Relaxed structures from a DFT study of these cases:
- an N dangling bond (backed by two Si) with S in place of the N near the interface of Si3N4 on the polar faces of GaN
- an N dangling bond (backed by two Si) near the interface of Si3N4 on the polar faces of GaN

They can include metastable forms and reference structures, such as a clean host or a free molecule. Learned potentials proposed many of the starting structures, and made any amorphous part.

A periodic cell (Ga75H20N145SSi50, charge -1, net moment 1 μB), relaxed in HSE06:
291
Lattice="11.4786 0 0 -0.4415 11.4701 0 -0.2932 -0.2245 23.9293" pbc="T T T"
H 7.199 10.291 0.029
N 10.159 1.218 0.458
N 9.147 4.357 0.721
N 6.977 1.941 0.847
N 6.11 4.968 0.772
N -0.065 6.524 0.765
N 10.522 9.592 0.828
N 4.312 11.063 0.78
N 1.679 0.406 0.878
N 3.833 2.713 0.851
N 0.746 3.554 0.853
N 3.023 5.762 0.931
N 5.242 8.06 0.909
N 2.136 8.818 0.899
N 8.281 7.333 0.965
N 7.408 10.381 1.015
Ga 8.725 2.463 1.263
Ga 9.224 10.949 1.311
Ga 3.378 0.885 1.436
Ga 0.4 1.667 1.354
Ga 5.678 3.159 1.418
Ga 4.729 6.244 1.427
Ga 1.734 6.993 1.433
Ga 10.097 7.815 1.441
Ga 0.82 10.158 1.41
Ga 6.522 0.245 1.469
Ga 2.56 4.059 1.487
Ga 10.903 4.792 1.507
Ga 7.824 5.534 1.48
Ga 3.894 9.32 1.497
Ga 6.978 8.598 1.566
N 0.344 1.72 3.347
N 8.781 2.479 3.292
N 9.206 10.918 3.307
N 6.52 0.173 3.422
N 3.467 0.928 3.403
N 5.641 3.244 3.385
N 2.552 3.976 3.434
N 10.941 4.782 3.419
N 7.858 5.527 3.405
N 4.8 6.299 3.403
N 1.669 7.064 3.411
N 10.078 7.829 3.385
N 3.892 9.346 3.424
N 0.796 10.103 3.389
N 6.984 8.594 3.475
Ga 1.673 0.433 3.982
Ga 10.081 1.215 3.997
Ga 6.998 1.975 3.963
Ga 3.889 2.711 4.033
Ga 0.791 3.475 4.031
Ga 9.182 4.235 4.019
Ga 6.084 5.011 4.033
Ga 3.01 5.781 3.997
Ga -0.077 6.568 4.049
Ga 8.322 7.314 4.044
Ga 2.106 8.844 4.038
Ga 10.513 9.635 4.001
Ga 7.445 10.407 4.014
Ga 5.211 8.067 4.065
Ga 4.329 11.138 4.061
N 6.994 1.97 5.939
N 1.678 0.442 5.964
N 10.082 1.207 5.966
N 3.892 2.724 5.987
N 0.8 3.489 5.982
N 9.194 4.256 5.966
N 6.1 5.016 5.976
N 3.011 5.785 5.964
N -0.082 6.563 5.994
N 8.324 7.327 5.982
N 5.213 8.08 6.001
N 2.118 8.86 5.986
N 10.515 9.635 5.958
N 7.443 10.398 5.968
N 4.33 11.143 6.006
Ga 6.547 0.193 6.6
Ga 3.434 0.949 6.625
Ga 0.37 1.71 6.632
Ga 8.749 2.471 6.596
Ga 5.661 3.226 6.597
Ga 2.569 4.005 6.61
Ga 10.966 4.768 6.605
Ga 7.866 5.536 6.58
Ga 4.771 6.284 6.607
Ga 1.701 7.068 6.6
Ga 10.088 7.864 6.612
Ga 6.988 8.612 6.586
Ga 3.882 9.357 6.617
Ga 0.798 10.139 6.626
Ga 9.203 10.898 6.619
N 8.749 2.484 8.546
N 5.658 3.226 8.548
N 7.868 5.554 8.513
N 1.71 7.076 8.541
N 6.987 8.619 8.527
N 6.539 0.184 8.563
N 3.438 0.955 8.58
N 0.38 1.715 8.602
N 2.572 4.007 8.566
N 10.984 4.777 8.554
N 4.78 6.277 8.552
N 10.099 7.895 8.559
N 3.885 9.346 8.554
N 0.808 10.138 8.595
N 9.205 10.9 8.577
Ga 9.197 4.289 9.129
Ga -0.062 6.59 9.138
Ga 8.325 7.345 9.122
Ga 5.226 8.071 9.141
Ga 10.079 1.218 9.198
Ga 6.983 1.969 9.189
Ga 3.89 2.738 9.221
Ga 0.828 3.502 9.244
Ga 6.117 5.005 9.163
Ga 3.006 5.789 9.203
Ga 2.126 8.848 9.218
Ga 7.435 10.389 9.192
Ga 4.311 11.131 9.176
Ga 1.699 0.432 9.284
Ga 10.537 9.671 9.287
N 9.195 4.336 11.047
N 8.34 7.37 11.032
N 10.058 1.241 11.133
N 6.136 4.975 11.11
N 3.003 5.796 11.145
N -0.063 6.629 11.055
N 5.243 8.037 11.073
N 4.275 11.085 11.11
N 6.987 1.958 11.152
N 3.892 2.749 11.172
N 0.828 3.524 11.236
N 2.144 8.826 11.167
N 7.426 10.39 11.157
N 1.71 0.423 11.257
N 10.548 9.739 11.312
Ga 10.958 4.861 11.647
Ga 6.472 0.153 11.71
Ga 8.768 2.563 11.69
Ga 7.868 5.615 11.71
Ga 4.794 6.244 11.707
Ga 10.086 7.892 11.724
Ga 6.996 8.58 11.696
Ga 3.929 9.274 11.741
Ga 0.348 1.709 11.845
Ga 5.661 3.209 11.777
Ga 1.672 7.049 11.808
Ga 3.483 0.953 11.862
Ga 2.604 4.047 11.926
Ga 9.125 11 11.869
Ga 0.927 10.098 11.997
H 3.726 1.102 13.438
H 0.202 1.531 13.387
N 6.116 0.018 13.542
N 8.937 2.963 13.534
N 10.799 5.196 13.572
N 8.083 5.768 13.619
N 5.018 6.094 13.598
N 9.992 7.81 13.616
N 6.986 8.269 13.578
N 1.399 7.14 13.724
N 4.065 8.68 13.718
N 2.957 4.278 13.797
N 9.042 0.01 13.912
N 5.581 3.129 13.865
N 1.569 9.827 13.919
H -0.015 4.537 14.005
H 6.552 3.384 14.078
Si 9.159 4.576 14.072
Si 8.398 7.405 14.138
H 4.275 9.61 14.109
Si -0.218 6.834 14.246
Si 5.5 7.604 14.183
Si 4.558 4.644 14.362
H 0.461 2.683 14.466
Si 2.387 8.352 14.457
H 9.341 10.994 14.476
Si 5.623 1.343 14.582
Si 6.982 11.188 14.598
Si 8.85 1.73 14.695
N 0.562 3.429 15.155
Si 0.891 10.633 15.199
N 7.277 1.378 15.269
Si 2.19 3.918 15.274
N 1.533 0.839 15.463
N 10.677 10.675 15.632
N 9.212 4.339 15.739
N 3.373 2.748 15.846
N 8.466 7.822 15.841
N 4.677 0.492 15.887
N 10.113 1.865 15.869
N 5.71 7.644 15.887
N 6.635 10.177 15.896
N -0.385 6.77 15.983
N 4.718 4.828 16.088
N 2.827 8.074 16.133
Si -0.093 0.828 16.241
Si 10.621 3.48 16.177
Si 3.019 1.189 16.278
H 9.036 5.125 16.346
N 1.98 5.266 16.396
Si 7.053 8.586 16.424
N 1.299 10.07 16.813
Si 9.816 7.573 16.867
Si 4.394 7.936 16.878
Si 5.324 10.896 16.88
Si 4.547 3.334 16.977
H 6.456 2.078 17.056
Si 0.516 5.759 17.127
Si 3.466 5.383 17.219
Si -0.345 10.226 17.273
N 4.302 9.61 17.425
Si 2.572 9.27 17.485
N -0.384 4.231 17.611
N 5.72 2.372 17.699
N -0.138 0.357 17.931
N 2.593 1.361 17.928
H 6.877 6.049 17.874
N 10.286 8.922 17.853
N 6.869 0.142 18.133
N 9.458 6.452 18.105
N 4.082 6.709 18.089
N 7.099 8.779 18.135
N 3.527 3.986 18.206
H 2.097 0.602 18.371
N 0.66 6.797 18.52
Si 8 5.999 18.828
Si 7.378 10.385 18.845
H 8.755 2.178 18.886
Si 2.705 2.721 18.977
Si 5.915 1.294 19.131
N 9.735 2.226 19.138
Si 10.129 3.909 19.077
N 2.251 8.942 19.155
Si 10.433 0.665 19.403
N 8.412 4.436 19.384
Si 10.655 6.563 19.366
N 8.974 10.691 19.436
Si 10.092 9.294 19.55
Si 1.823 7.359 19.691
Si 6.55 8.133 19.713
Si 4.34 6.27 19.821
N 5.05 -0.036 19.921
N 1.343 3.066 20.015
N 3.852 2.231 20.129
N 11.001 5.039 20.071
N -0.035 10.084 20.145
N 5.465 4.89 20.178
N 2.606 5.848 20.169
N 6.434 2.479 20.347
N 7.578 6.898 20.252
N 4.952 7.919 20.264
N 6.693 9.765 20.306
Si 7.132 4.044 20.445
N 10.027 7.792 20.366
N 2.147 0.285 20.591
Si 1.69 9.949 20.569
Si 1.168 4.727 20.651
Si 3.799 0.62 20.848
Si 4.915 3.332 20.753
Si 4.878 9.807 20.784
H -0.377 10.745 20.848
Si 1.17 1.603 21.087
N 11.021 0.951 21.164
Si 8.766 7.391 21.486
N 3.297 10.067 21.579
S 1.342 7.994 21.679
Si 7.339 10.113 21.907
N 8.417 0.303 22.13
N 7.34 4.252 22.195
N 8.272 8.77 22.319
H 7.598 0.842 22.421
N 4.51 3.651 22.404
N 0.731 4.943 22.367
N 9.445 5.987 22.434
N 5.632 10.191 22.411
N 4.131 0.972 22.512
Si 9.846 1.269 22.497
N 10.128 3.047 22.546
N 1.689 2.358 22.564
H 5.515 6.119 22.578
Si 8.933 4.357 22.871
Si 5.782 4.712 22.943
Si -0.336 6.29 22.88
Si 3.437 2.42 23.049
Si 4.14 10.86 22.954
Si 0.384 3.418 23.05
H 10.167 9.304 23.738
H 4.987 7.881 23.82
H 1.883 8.562 23.805
H 7.978 7.237 23.881

A periodic cell (Ga75H20N145SSi50, charge -2), relaxed in HSE06:
291
Lattice="11.4786 0 0 -0.4415 11.4701 0 -0.2932 -0.2245 23.9293" pbc="T T T"
H 7.187 10.277 0.03
N 10.15 1.207 0.464
N 9.126 4.327 0.735
N 6.097 4.959 0.781
N 4.306 11.052 0.772
N 1.671 0.387 0.891
N 6.962 1.925 0.863
N 3.825 2.708 0.855
N 0.733 3.536 0.858
N -0.116 6.458 0.878
N 5.229 8.048 0.909
N 2.113 8.793 0.9
N 10.507 9.573 0.855
N 3.006 5.752 0.962
N 8.266 7.317 0.984
N 7.397 10.368 1.017
Ga 0.393 1.656 1.344
Ga 8.714 2.446 1.258
Ga 9.217 10.933 1.304
Ga 3.371 0.875 1.425
Ga 5.666 3.15 1.421
Ga 4.714 6.232 1.431
Ga 1.686 6.967 1.432
Ga 0.804 10.135 1.41
Ga 6.511 0.227 1.472
Ga 2.538 4.045 1.49
Ga 10.878 4.748 1.541
Ga 7.817 5.515 1.488
Ga 10.091 7.789 1.462
Ga 3.871 9.305 1.48
Ga 6.967 8.584 1.563
N 8.767 2.462 3.301
N 9.194 10.905 3.312
N 6.509 0.157 3.427
N 3.46 0.916 3.4
N 0.335 1.703 3.35
N 5.63 3.232 3.392
N 2.539 3.959 3.444
N 7.847 5.511 3.419
N 4.79 6.287 3.411
N 1.657 7.049 3.427
N 10.06 7.818 3.414
N 3.878 9.333 3.416
N 0.786 10.088 3.397
N 10.925 4.744 3.464
N 6.97 8.582 3.478
Ga 1.664 0.418 3.973
Ga 10.071 1.201 3.995
Ga 6.987 1.96 3.959
Ga 3.879 2.698 4.032
Ga 0.781 3.453 4.043
Ga 9.165 4.214 4.034
Ga 6.073 4.999 4.036
Ga 2.997 5.768 3.991
Ga -0.092 6.545 4.047
Ga 8.307 7.3 4.049
Ga 2.094 8.827 4.035
Ga 10.501 9.622 4.003
Ga 7.437 10.393 4.012
Ga 5.197 8.058 4.06
Ga 4.316 11.122 4.055
N 6.985 1.959 5.942
N 1.672 0.431 5.964
N 10.074 1.197 5.97
N 3.885 2.713 5.989
N 0.795 3.474 5.997
N 9.18 4.243 5.983
N 6.09 5.006 5.981
N 3.003 5.773 5.967
N -0.092 6.55 6.001
N 8.311 7.317 5.991
N 5.204 8.072 6.001
N 2.11 8.85 5.989
N 10.507 9.626 5.965
N 7.435 10.388 5.971
N 4.321 11.132 6.005
Ga 6.538 0.182 6.596
Ga 3.426 0.939 6.621
Ga 0.363 1.697 6.633
Ga 8.739 2.458 6.598
Ga 5.653 3.216 6.596
Ga 2.563 3.994 6.611
Ga 10.958 4.755 6.603
Ga 7.855 5.527 6.584
Ga 4.761 6.275 6.603
Ga 1.692 7.056 6.594
Ga 10.08 7.853 6.607
Ga 6.978 8.604 6.584
Ga 3.873 9.347 6.613
Ga 0.791 10.129 6.621
Ga 9.195 10.889 6.618
N 8.743 2.476 8.549
N 5.652 3.22 8.549
N 7.861 5.549 8.517
N 1.705 7.068 8.538
N 6.981 8.614 8.527
N 6.533 0.179 8.561
N 3.432 0.949 8.578
N 0.375 1.708 8.605
N 2.568 4 8.569
N 10.979 4.77 8.556
N 4.775 6.272 8.551
N 10.094 7.889 8.558
N 3.881 9.341 8.552
N 0.802 10.132 8.593
N 9.198 10.894 8.578
Ga 9.191 4.284 9.126
Ga -0.067 6.584 9.133
Ga 8.32 7.34 9.119
Ga 5.221 8.066 9.137
Ga 10.073 1.211 9.198
Ga 6.977 1.963 9.188
Ga 3.885 2.732 9.22
Ga 0.823 3.496 9.242
Ga 6.111 5 9.162
Ga 3.001 5.783 9.199
Ga 2.122 8.841 9.21
Ga 7.429 10.385 9.189
Ga 4.305 11.125 9.173
Ga 1.694 0.425 9.28
Ga 10.532 9.665 9.282
N 9.193 4.336 11.044
N -0.065 6.627 11.05
N 8.338 7.368 11.028
N 10.054 1.24 11.132
N 6.132 4.973 11.11
N 3.001 5.795 11.141
N 5.242 8.036 11.067
N 4.272 11.084 11.106
N 6.984 1.957 11.15
N 3.889 2.746 11.171
N 0.826 3.522 11.235
N 2.143 8.823 11.158
N 7.423 10.39 11.155
N 1.706 0.421 11.25
N 10.544 9.737 11.307
Ga 10.956 4.86 11.644
Ga 6.469 0.153 11.707
Ga 8.765 2.564 11.687
Ga 7.865 5.615 11.709
Ga 4.792 6.245 11.705
Ga 10.085 7.89 11.72
Ga 6.995 8.579 11.691
Ga 3.928 9.273 11.735
Ga 0.345 1.708 11.842
Ga 5.657 3.208 11.777
Ga 1.67 7.048 11.801
Ga 3.477 0.95 11.861
Ga 2.603 4.047 11.926
Ga 9.122 11 11.869
Ga 0.926 10.096 11.986
H 3.71 1.098 13.433
H 0.2 1.534 13.384
N 6.119 0.028 13.539
N 8.935 2.972 13.527
N 10.8 5.201 13.566
N 8.085 5.772 13.615
N 5.02 6.101 13.594
N 9.994 7.813 13.61
N 6.991 8.273 13.571
N 1.4 7.148 13.714
N 4.071 8.688 13.705
N 2.959 4.289 13.792
N 9.048 0.018 13.9
N 5.583 3.135 13.861
N 1.573 9.836 13.894
H -0.015 4.543 14.005
H 6.554 3.392 14.07
Si 9.161 4.583 14.07
Si 8.402 7.409 14.137
H 4.279 9.617 14.098
Si -0.215 6.838 14.243
Si 5.506 7.611 14.179
Si 4.559 4.653 14.362
Si 2.391 8.36 14.444
H 0.467 2.698 14.465
H 9.349 11.006 14.469
Si 5.634 1.353 14.584
Si 6.99 11.197 14.59
Si 8.857 1.739 14.688
N 0.565 3.446 15.151
Si 0.893 10.656 15.166
N 7.286 1.386 15.26
Si 2.194 3.932 15.274
N 1.542 0.859 15.439
N 10.681 10.695 15.604
N 9.215 4.348 15.736
N 10.122 1.879 15.85
N 3.379 2.762 15.837
N 8.473 7.823 15.837
N 4.686 0.509 15.879
N 5.721 7.652 15.879
N 6.652 10.185 15.885
N -0.38 6.77 15.975
N 4.722 4.841 16.083
N 2.839 8.085 16.11
Si -0.084 0.845 16.222
Si 10.624 3.491 16.179
Si 3.022 1.204 16.272
H 9.031 5.13 16.347
N 1.99 5.279 16.391
Si 7.063 8.594 16.423
N 1.305 10.087 16.764
Si 9.826 7.575 16.867
Si 4.404 7.945 16.87
Si 5.343 10.912 16.871
Si 4.552 3.347 16.974
H 6.482 2.111 17.051
Si 0.527 5.77 17.131
Si 3.472 5.395 17.224
Si -0.335 10.24 17.248
Si 2.585 9.299 17.435
N 4.316 9.627 17.386
N -0.372 4.236 17.609
N 5.734 2.393 17.685
N 10.297 8.937 17.831
N -0.123 0.373 17.904
N 2.594 1.381 17.919
H 6.908 6.053 17.887
N 6.881 0.158 18.116
N 9.481 6.461 18.109
N 4.093 6.724 18.083
N 7.11 8.793 18.129
N 3.534 3.995 18.2
H 2.113 0.617 18.372
N 0.682 6.816 18.506
Si 8.029 6.008 18.847
Si 7.39 10.403 18.834
Si 2.712 2.735 18.987
Si 5.924 1.319 19.117
N 9.771 2.23 19.139
Si 10.153 3.916 19.085
N 2.266 8.986 19.084
H 8.765 2.193 19.248
Si 10.474 0.656 19.402
N 8.434 4.444 19.407
Si 10.688 6.581 19.375
N 8.986 10.703 19.417
Si 10.101 9.302 19.533
Si 1.864 7.402 19.667
Si 6.574 8.143 19.718
Si 4.347 6.287 19.829
N 5.077 -0.012 19.901
N 1.361 3.085 20.03
N 3.879 2.232 20.113
N 11.02 5.057 20.066
N -0.028 10.125 20.086
N 5.473 4.902 20.18
N 2.623 5.867 20.159
N 6.453 2.494 20.336
N 7.604 6.914 20.259
N 4.972 7.937 20.257
N 6.716 9.782 20.299
N 10.045 7.81 20.364
Si 7.136 4.066 20.456
Si 1.711 9.966 20.52
N 2.16 0.305 20.581
Si 1.173 4.759 20.693
Si 3.818 0.61 20.85
Si 4.924 3.34 20.753
Si 4.913 9.841 20.773
H -0.364 10.714 20.854
Si 1.181 1.618 21.096
N 11.039 0.949 21.18
Si 8.804 7.393 21.519
N 3.342 10.14 21.545
S 1.48 8.094 21.599
Si 7.364 10.127 21.905
N 8.431 0.322 22.113
N 7.322 4.231 22.209
N 8.283 8.785 22.322
H 7.606 0.862 22.382
N 4.501 3.662 22.4
N 0.723 4.978 22.383
N 5.66 10.215 22.41
N 4.147 0.994 22.515
Si 9.859 1.279 22.497
N 9.399 5.969 22.461
N 1.691 2.369 22.577
N 10.121 3.05 22.552
H 5.515 6.121 22.594
Si 8.923 4.357 22.88
Si 5.778 4.71 22.949
Si -0.38 6.454 22.947
Si 4.164 10.882 22.945
Si 3.431 2.431 23.049
Si 0.382 3.458 23.046
H 4.977 7.859 23.82
H 1.83 8.527 23.805
H 10.181 9.233 23.766
H 7.986 7.193 23.898
